Simulation summary

* Hf4Ta3WSi4 (hafnium tantalum tungsten silicide) (I-42m, #121): r2SCAN (remark: doubtful: the cell and its end members may not have kept one structure) mixing energy relative to HfTaSi and HfWSi in the P4/nmm structure -26.70 meV atom⁻¹
* SrPdZn (P-6m2): vdW-DF density of electronic states g(E) within roughly 0.2 eV on either side of the Fermi level 0.425 states/eV per atom, average Fermi velocity 6.972 10⁵ m/s